First-principles data

With HSE06, we obtain for substitutional silver on the tin site (Ag$_\text{Sn}$) in rutile tin(IV) oxide (space group P4$_{2}$/mnm, no. 136) (charge 0, spin 1/2, about C2h symmetry, nucleus: Sn with 6 O at 2.02 to 2.07 Å, 3.74 Å from the atom with the most spin, mean of 2 alike) (remark: the isotropic part lacks core polarization) a smallest-magnitude principal value of the ¹¹⁹Sn hyperfine tensor of 75.7 MHz, a ¹¹⁹Sn hyperfine A-tensor eigenvalue with the second-largest absolute value of 87.7 MHz and a largest-magnitude principal value of the ¹¹⁹Sn hyperfine tensor of 89.2 MHz.